Simulation summary

Compound, System, Method, Mean bond length from Cd to the ligand's sulfuryl O [Å], Average Cd–OH₂ bond length [Å], Total number of HBs donated to the outer solvating waters, no. of H-bonds accepted from outer H₂O
[Cd(SO4)(H2O)5] in aqueous solution, "octahedral, singlet, ligand bound by 1 sulfuryl O; ligand, in any protonation state: sulfate", B3LYP-D4/C-PCM with 12 explicit outer waters, 2.359, 2.340, 8, 8